Computed values

compound	case	functional	remark	result
Sb_3/NH-TiN(111) (full NH layer on the next N sites)	lowest-energy isomer identified, without surface reaction	PBEsol	the same calculation in r2SCAN+rVV10 missed its lab check; the intact adatom is only metastable; an idealized termination	Eb/n relative to isolated adatoms (positive = attractive) 1.16 eV; reaction energy for cluster(N) → cluster(N−1) + isolated adatom, all adsorbed 1.91 eV
cluster of 5 cobalt atoms on the (101) face of α-cristobalite SiO₂ bearing 4.9 NH₂ groups per square nanometer	lowest-energy isomer identified, without surface reaction	rev-vdW-DF2	the same calculation in r2SCAN+rVV10 missed its lab check; may include a change of the surface itself; the surface is metastable, as it has a lower form	Eb/n relative to isolated adatoms (positive = attractive) 0.99 eV; excess energy per atom relative to the bulk metal 2.34 eV; E_bind per atom, free-atom reference (positive = stable) 2.83 eV
Pd_4 on a bare (110)-oriented rutile TiO₂ substrate	lowest-energy isomer identified, without surface reaction	HSE06+D3(BJ)//r²SCAN+rVV10	the same calculation in r2SCAN+rVV10 missed its lab check; depends on the slab's thickness	Eb/n relative to isolated adatoms (positive = attractive) 0.61 eV; E_bind per atom, free-atom reference (positive = stable) 2.22 eV; fragmentation energy into adsorbed clusters of 2 and 2 atoms 1.52 eV
6-atom Ni cluster on hydroxylated monoclinic HfO₂(-111), with 2.3 terminal OH and 2.3 bridging OH per nm²	lowest-energy isomer identified, without surface reaction	HSE06+D3(BJ)//r²SCAN+rVV10	the same calculation in r2SCAN+rVV10 missed its lab check	Eb/n relative to isolated adatoms (positive = attractive) 0.53 eV; E_bind per atom, free-atom reference (positive = stable) 2.54 eV; fragmentation energy into adsorbed clusters of 4 and 2 atoms 0.17 eV
Ir(111)-supported Re2 cluster	lowest-energy isomer identified, without surface reaction	PBEsol	the same calculation in r2SCAN+rVV10 missed its lab check	Eb/n relative to isolated adatoms (positive = attractive) 0.36 eV; reaction energy for cluster(N) → cluster(N−1) + isolated adatom, all adsorbed 0.73 eV; excess energy per atom relative to the bulk metal 2.11 eV; E_bind per atom, free-atom reference (positive = stable) 6.67 eV
Co(0001)-supported Sb3 cluster	lowest-energy isomer identified, without surface reaction	r²SCAN+rVV10	this method missed its lab check; a larger cell may hold a lower, longer shape	Eb/n relative to isolated adatoms (positive = attractive) 0.06 eV; reaction energy for cluster(N) → cluster(N−1) + isolated adatom, all adsorbed 0.10 eV; E_bind per atom, free-atom reference (positive = stable) 4.04 eV
cluster of 3 In atoms on bare CoSi₂(111) ending in Si-Co-Si	lowest-energy isomer identified, without surface reaction	r²SCAN+rVV10	this method missed its lab check	Eb/n relative to isolated adatoms (positive = attractive) -0.13 eV; reaction energy for cluster(N) → cluster(N−1) + isolated adatom, all adsorbed -0.17 eV; E_bind per atom, free-atom reference (positive = stable) 3.34 eV
a 6-atom Sn cluster on bare RuO2(110)	lowest form found, unreacted with the surface	RPBE	the same calculation in r2SCAN+rVV10 missed its lab check; a larger cell may hold a lower, longer shape; the slab's magnetism may be an artefact; the flat form isn't level	Eb/n relative to isolated adatoms (positive = attractive) -0.25 eV; reaction energy for cluster(N) → cluster(N−1) + isolated adatom, all adsorbed -0.36 eV; E_bind per atom, free-atom reference (positive = stable) 3.03 eV; fragmentation energy into adsorbed clusters of 3 and 3 atoms 0.03 eV
Ir_3/m-WO₃(001) (clean surface)	lowest-energy isomer identified, without surface reaction	rev-vdW-DF2	the same calculation in r2SCAN+rVV10 missed its lab check; an atom lies within the surface	Eb/n relative to isolated adatoms (positive = attractive) 0.71 eV; reaction energy for cluster(N) → cluster(N−1) + isolated adatom, all adsorbed 1.44 eV
Nb_3 supported on the 0.5 ML (2×1) phase of O chemisorbed in the threefold hollows of W(110)	lowest-energy isomer located, incl. any surface reaction	r²SCAN+rVV10	this method missed its lab check; it reacts with the surface, and a lower structure may well be missing	Eb/n relative to isolated adatoms (positive = attractive) 1.14 eV; excess energy per atom relative to the bulk metal 0.06 eV; E_bind per atom, free-atom reference (positive = stable) 6.70 eV
Ti(0001)-supported Re5 cluster	lowest-energy isomer identified, without surface reaction	PBEsol	the same calculation in r2SCAN+rVV10 missed its lab check; includes a change of the slab's own moment; the program warned about an electronic state; the slab's magnetism may be an artefact	Eb/n relative to isolated adatoms (positive = attractive) 0.39 eV; reaction energy for cluster(N) → cluster(N−1) + isolated adatom, all adsorbed 0.65 eV
cluster of 6 Ta atoms on a MoSe₂ monolayer	lowest-energy isomer identified, without surface reaction	HSE06+D3(BJ)//r²SCAN+rVV10	the same calculation in r2SCAN+rVV10 missed its lab check; rests on an intact structure that is metastable against reacting with the surface	Eb/n relative to isolated adatoms (positive = attractive) 2.94 eV; E_bind per atom, free-atom reference (positive = stable) 5.46 eV; fragmentation energy into adsorbed clusters of 4 and 2 atoms 5.59 eV
adsorbed antimony cluster of 6 atoms on clean MgO(100)	lowest-energy isomer identified, without surface reaction	rev-vdW-DF2	the same calculation in r2SCAN+rVV10 missed its lab check	Eb/n relative to isolated adatoms (positive = attractive) 1.82 eV; E_bind per atom, free-atom reference (positive = stable) 2.52 eV; fragmentation energy into adsorbed clusters of 4 and 2 atoms 0.99 eV; fragmentation energy into adsorbed clusters of 3 and 3 atoms 1.76 eV
5-atom antimony cluster supported on β-Si₃N₄(10-10) bearing 4.5 NH₂ and 4.5 NH per square nanometre	lowest-energy isomer identified, without surface reaction	rev-vdW-DF2	the same calculation in r2SCAN+rVV10 missed its lab check	Eb/n relative to isolated adatoms (positive = attractive) 1.85 eV; reaction energy for cluster(N) → cluster(N−1) + isolated adatom, all adsorbed 1.18 eV; E_bind per atom, free-atom reference (positive = stable) 2.42 eV; fragmentation energy into adsorbed clusters of 3 and 2 atoms 1.21 eV
a 2-atom Re cluster on monolayer 1T-HfS2	lowest form found, unreacted with the surface	HSE06+D3(BJ)//r²SCAN+rVV10	the same calculation in r2SCAN+rVV10 missed its lab check; rests on an intact structure that is metastable against reacting with the surface; its magnetic state differs between methods; the flat form isn't level	Eb/n relative to isolated adatoms (positive = attractive) -0.13 eV; reaction energy for cluster(N) → cluster(N−1) + isolated adatom, all adsorbed -0.26 eV; E_bind per atom, free-atom reference (positive = stable) 3.42 eV
3-atom Re cluster on bare NiSi(010), in the setting Pnma, whose b is the shortest axis	lowest-energy isomer located, incl. any surface reaction	r²SCAN+rVV10	this method missed its lab check; may include a change of the surface itself; it reacts with the surface, and a lower structure may well be missing; the thin slab distorts; the surface is metastable, as it has a lower form	Eb/n relative to isolated adatoms (positive = attractive) 0.32 eV; excess energy per atom relative to the bulk metal 0.63 eV; E_bind per atom, free-atom reference (positive = stable) 7.33 eV
a 6-atom Zn cluster on bare GaN(10-10)	lowest form found, unreacted with the surface	PBEsol	the same calculation in r2SCAN+rVV10 missed its lab check; a larger cell may hold a lower, longer shape	Eb/n relative to isolated adatoms (positive = attractive) 0.24 eV; reaction energy for cluster(N) → cluster(N−1) + isolated adatom, all adsorbed 0.03 eV; excess energy per atom relative to the bulk metal 0.32 eV; E_bind per atom, free-atom reference (positive = stable) 1.26 eV; fragmentation energy into adsorbed clusters of 4 and 2 atoms 0.75 eV; fragmentation energy into adsorbed clusters of 3 and 3 atoms 1.03 eV
adsorbed niobium cluster of 4 atoms on clean GaAs(110)	lowest-energy isomer identified, without surface reaction	HSE06+D3(BJ)//r²SCAN+rVV10	the same calculation in r2SCAN+rVV10 missed its lab check; a much lower form counts as reacted only by a slightly stretched bond; a larger cell may hold a lower, longer shape; rests on an intact structure that is metastable against reacting with the surface; the flat form isn't level	Eb/n relative to isolated adatoms (positive = attractive) 0.82 eV; E_bind per atom, free-atom reference (positive = stable) 5.25 eV; fragmentation energy into adsorbed clusters of 2 and 2 atoms 1.53 eV
Nb_2/1T-SnS₂ (monolayer)	lowest-energy isomer located, incl. any surface reaction	HSE06+D3(BJ)//r²SCAN+rVV10	the same calculation in r2SCAN+rVV10 missed its lab check; it reacts with the surface, and a lower structure may well be missing	Eb/n relative to isolated adatoms (positive = attractive) 0.65 eV; E_bind per atom, free-atom reference (positive = stable) 6.54 eV
W_2 supported on the 0.5 ML (2×1) phase of O chemisorbed in the threefold hollows of Mo(110)	lowest-energy isomer located, incl. any surface reaction	PBEsol	the same calculation in r2SCAN+rVV10 missed its lab check; it reacts with the surface, and a lower structure may well be missing	Eb/n relative to isolated adatoms (positive = attractive) 1.11 eV; excess energy per atom relative to the bulk metal 1.36 eV; E_bind per atom, free-atom reference (positive = stable) 7.78 eV
cluster of 5 Co atoms on a MoTe₂ monolayer	lowest-energy isomer identified, without surface reaction	rev-vdW-DF2	the same calculation in r2SCAN+rVV10 missed its lab check; an atom lies within the surface; includes the cost of raising sunken adatoms to the surface; rests on an intact structure that is metastable against reacting with the surface	Eb/n relative to isolated adatoms (positive = attractive) -0.61 eV
4-atom Re cluster adsorbed on Si(111) whose top Si atoms each carry one CH₃	lowest-energy isomer identified, without surface reaction	rev-vdW-DF2	the same calculation in r2SCAN+rVV10 missed its lab check; may include a change of the surface itself; rests on an intact structure that is metastable against reacting with the surface	Eb/n relative to isolated adatoms (positive = attractive) 3.49 eV; reaction energy for cluster(N) → cluster(N−1) + isolated adatom, all adsorbed 5.53 eV; fragmentation energy into adsorbed clusters of 2 and 2 atoms 5.80 eV
a 6-atom Fe cluster on monolayer h-BN	lowest form found, unreacted with the surface	rev-vdW-DF2	the same calculation in r2SCAN+rVV10 missed its lab check	Eb/n relative to isolated adatoms (positive = attractive) 2.51 eV; reaction energy for cluster(N) → cluster(N−1) + isolated adatom, all adsorbed 3.56 eV; excess energy per atom relative to the bulk metal 2.23 eV; E_bind per atom, free-atom reference (positive = stable) 2.80 eV; fragmentation energy into adsorbed clusters of 4 and 2 atoms 4.58 eV; fragmentation energy into adsorbed clusters of 3 and 3 atoms 4.81 eV
Mn5 adsorbed on clean wurtzite ZnO(10-10)	lowest-energy isomer identified, without surface reaction	rev-vdW-DF2	the same calculation in r2SCAN+rVV10 missed its lab check; the intact adatom is only metastable; the flat form isn't level	Eb/n relative to isolated adatoms (positive = attractive) 0.13 eV
a 3-atom Ir cluster on bare C54-TiSi2(001)	lowest form found, including any reaction with the surface	RPBE	the same calculation in r2SCAN+rVV10 missed its lab check; may include a change of the surface itself; it reacts with the surface, and a lower structure may well be missing; the thin slab distorts; the surface is metastable, as it has a lower form	Eb/n relative to isolated adatoms (positive = attractive) -0.35 eV; excess energy per atom relative to the bulk metal -1.22 eV
a 2-atom Pt cluster on bare InP(110)	lowest form found, including any reaction with the surface	r²SCAN+rVV10	this method missed its lab check; an atom lies within the surface; may include a change of the surface itself; it reacts with the surface, and a lower structure may well be missing	Eb/n relative to isolated adatoms (positive = attractive) 0.12 eV
Rh(111)-supported Mn6 cluster	lowest-energy isomer identified, without surface reaction	RPBE	the same calculation in r2SCAN+rVV10 missed its lab check	Eb/n relative to isolated adatoms (positive = attractive) 0.21 eV; reaction energy for cluster(N) → cluster(N−1) + isolated adatom, all adsorbed 0.31 eV; E_bind per atom, free-atom reference (positive = stable) 3.27 eV; fragmentation energy into adsorbed clusters of 4 and 2 atoms 0.51 eV; fragmentation energy into adsorbed clusters of 3 and 3 atoms 0.42 eV
Zn_2 on graphene	lowest-energy isomer identified, without surface reaction	rev-vdW-DF2	the same calculation in r2SCAN+rVV10 missed its lab check	Eb/n relative to isolated adatoms (positive = attractive) 0.01 eV; reaction energy for cluster(N) → cluster(N−1) + isolated adatom, all adsorbed 0.03 eV; excess energy per atom relative to the bulk metal 0.96 eV; E_bind per atom, free-atom reference (positive = stable) 0.14 eV
Ag(111)-supported Re6 cluster	lowest-energy isomer identified, without surface reaction	PBEsol	the same calculation in r2SCAN+rVV10 missed its lab check	Eb/n relative to isolated adatoms (positive = attractive) 3.61 eV; excess energy per atom relative to the bulk metal 2.70 eV; E_bind per atom, free-atom reference (positive = stable) 6.09 eV; fragmentation energy into adsorbed clusters of 4 and 2 atoms 5.73 eV; fragmentation energy into adsorbed clusters of 3 and 3 atoms 6.06 eV
adsorbed indium cluster of 4 atoms on clean NiAl(110)	lowest-energy isomer identified, without surface reaction	r²SCAN+rVV10	this method missed its lab check	Eb/n relative to isolated adatoms (positive = attractive) 0.16 eV; reaction energy for cluster(N) → cluster(N−1) + isolated adatom, all adsorbed 0.27 eV; E_bind per atom, free-atom reference (positive = stable) 3.01 eV; fragmentation energy into adsorbed clusters of 2 and 2 atoms 0.39 eV
Rh_4/θ-TaN(0001):NH (1 ML, on the next N sites)	lowest-energy isomer identified, without surface reaction	r²SCAN+rVV10	this method missed its lab check; the intact adatom is only metastable; rests on an intact structure that is metastable against reacting with the surface; the program warned about an electronic state; the slab's magnetism may be an artefact; an idealized termination	Eb/n relative to isolated adatoms (positive = attractive) 1.17 eV
adsorbed niobium cluster of 5 atoms on clean TaC(100)	lowest-energy isomer identified, without surface reaction	r²SCAN+rVV10	this method missed its lab check	Eb/n relative to isolated adatoms (positive = attractive) 1.43 eV; excess energy per atom relative to the bulk metal 1.00 eV; E_bind per atom, free-atom reference (positive = stable) 5.76 eV; fragmentation energy into adsorbed clusters of 3 and 2 atoms 2.24 eV